First-principles data

With r2SCAN meta-GGA, we obtain for an In atom (neighbours O at 2.12, 2.14, 2.15, 2.18 and 2.18 Å; nearest metal In at 3.18 Å; 2.69 Å from the defect) at interstitial H (charge +1; as a hydroxyl; nearest metals In at 2.7 Å, In at 2.7 Å, In at 2.8 Å, In at 3.1 Å and In at 3.3 Å) in In₂O₃ (amorphous) (remark: such values missed their lab check, which had only other elements; a learned potential made the glass; includes a lasting rearrangement of the glass) a ¹¹⁵In quadrupolar coupling constant C_Q of 191 MHz and a quadrupolar asymmetry parameter η_Q of 0.32.

With scalar-relativistic ωB97M-V, we obtain for an isolated neutral Sb–Cs atom pair (lowest electronic state found, relative to the separate atoms) (remark: not checked against measurements) an interaction energy at a separation of 1.4 Å of 73.37 eV, an interaction energy at a separation of 1.5 Å of 51.72 eV, an interaction energy at a separation of 1.6 Å of 36.32 eV, an interaction energy at a separation of 1.8 Å of 17.58 eV, an interaction energy at a separation of 2 Å of 8.234 eV and an interaction energy at a separation of 2.2 Å of 3.648 eV.

With r2SCAN + T-matrix and Boltzmann transport, we obtain for As on O's site in α-Al2O3 (space group R-3c) (charge -1, no free-carrier scattering, averaged over directions) (remark: this method missed its lab check on dopants that give free carriers; the defect's scattering is probably a little low) a phononic thermal conductivity at 300 K with 1 × 10¹⁷ defects per cubic centimeter of 39.5 W/mK, a 300 K lattice thermal conductivity at a defect density of 1E18 cm-3 of 39.2 W/mK, a κ_ph (T = 300 K, n_def = 1 × 10¹⁹ cm⁻³) of 36.5 W/mK, a 300 K lattice thermal conductivity at a defect density of 1E20 cm-3 of 25.1 W/mK and a lattice thermal conductivity (LTC) with 1 × 10^21 defects/cm^3 at T = 300 K of 11.2 W/mK.

Calculations on the gas-phase reaction Al(N(CH3)2)2Cp → Al(CH3NCH2)Cp + HN(CH3)2 with PBE0-D3(BJ) (remark: not checked against measurements) yield an enthalpy change for the reaction at 298 K of 239.7 kJ mol⁻¹ and a reaction entropy ΔS at T = 298 K and p = 1 bar of 182 J/(mol K).